Simulation summary

| formula | symmetry | system | method | remark | energy of substitution [eV] |
|---|---|---|---|---|---|
| B2 AlFe | - | Zn replacing Al (Zn_{Al}), substituted fraction x = 1/16 | PET-OMat-S (machine-learned potential) | - | 1.15 |
| C2As2Te | P-3m1 | Se replacing Te (Se_{Te}), substituted fraction x = 1/7 | r2SCAN+D3(BJ) | doubtful | -0.26 |
| Al2Ru4NbTi | R-3m | Hf replacing Nb (Hf_{Nb}), substituted fraction x = 1/4 | DFT-r2SCAN | - | -0.03 |
| Sn3Ge2SiN8 | Pm | vanadium replacing Sn (site 3 of 3), substituted fraction x = 1/9 | DFT-PBE | - | -2.19 |
| BiMg | P-6m2 | In replacing Bi (In_{Bi}), +1% biaxial strain in the (0001) plane, 1/18 doping | DFT-PBEsol | doubtful | -0.05 |
| Hf2CN | C2 | Se substituting for C (site 3 of 3), 1 in 9 | rev-vdW-DF2 | doubtful: it includes the strain energy of another functional's geometry | 3.15 |
| SnSiC2 | P3m1 | Al replacing Sn (Al_{Sn}) (site 1 of 3), substituted fraction x = 1/9 | SevenNet-l3i5 (machine-learned potential) | - | -1.48 |
| Zn5CdO6 | P3m1 | S replacing O (S_{O}) (site 4 of 6), substituted fraction x = 1/24 | revPBE | doubtful: it includes the strain energy of another functional's geometry | 1.71 |
| AuNaF4 | I4/mcm | Mg replacing Au (Mg_{Au}), substituted fraction x = 1/4 | DFT-PBE | doubtful | -4.73 |
| R-phase FeBiO3 | - | Ge replacing Bi (Ge_{Bi}), substituted fraction x = 1/6 | DFT-PBE | - | 0.59 |
| SrBaF2I2 | P2_1/m | O replacing F (O_{F}) (next to 1 Ba, 2 F and 2 Sr), substituted fraction x = 1/8 | SevenNet-l3i5 (machine-learned potential) | - | 3.15 |
| BaN2 | C2/c | C replacing N (C_{N}), substituted fraction x = 1/16 | DFT-r2SCAN | - | 0.02 |
| IrMo3 | Pm-3n | Ni replacing Ir (Ni_{Ir}), substituted fraction x = 1/8 | DFT-PBEsol | - | 0.52 |
| Ga3Al2As5 | R3m | Sb substituting for As (site 1 of 5), 1 in 20 | revPBE+D3(BJ) | doubtful: it includes the strain energy of another functional's geometry | 0.73 |
| SnSi2Ge3 | P3m1 | Sb replacing Ge (Sb_{Ge}) (next to 1 Ge and 3 Sn), substituted fraction x = 1/12 | PET-MAD-S 1.6 (machine-learned potential) | - | 0.55 |
| GeSi9 | R3m | As replacing Si (As_{Si}) (site 4 of 9), substituted fraction x = 1/27 | DFT (LDA) | doubtful: it includes the strain energy of another functional's geometry | 0.51 |
| Ga2ZnS4 | - | In replacing Zn (In_{Zn}) in a sheet, substituted fraction x = 1/4 | r2SCAN+D4 | doubtful: it includes the strain energy of another functional's geometry | 0.93 |
| A15 Mo3Si | - | As replacing Si (As_{Si}), substituted fraction x = 1/8 | MACE-MPA-0 (machine-learned potential) | - | 1.29 |
| SnSi2N4 | P21/m | Sb substituting for Si (site 2 of 2), 1 in 8 | DFT-PBEsol | - | 5.77 |
| AlIn2AsSb2 | P3m1 | Sn replacing Al (Sn_{Al}), substituted fraction x = 1/4 | DFT-PBE | - | 0.43 |
| Mo3TaS8 | P-6m2 | P replacing S (P_{S}) (site 1 of 4), substituted fraction x = 1/24 | PET-MAD-S 1.6 (machine-learned potential) | doubtful: it includes the strain energy of another functional's geometry | 2.03 |
| chalcopyrite GaCuSe2 | - | Hg replacing Cu (Hg_{Cu}), substituted fraction x = 1/8 | MACE-MPA-0 (machine-learned potential) | - | 0.71 |
| TiZnO2Cl2 | - | Br replacing Cl (Br_{Cl}) (next to 2 Ti) in a sheet, substituted fraction x = 1/8 | SCAN | doubtful: it includes the strain energy of another functional's geometry | 0.41 |
| 4H-SiC | P6_3mc | Al replacing Si (Al_{Si}) (site 2 of 2), substituted fraction x = 1/16 | PET-MAD-S 1.6 (machine-learned potential) | - | 1.18 |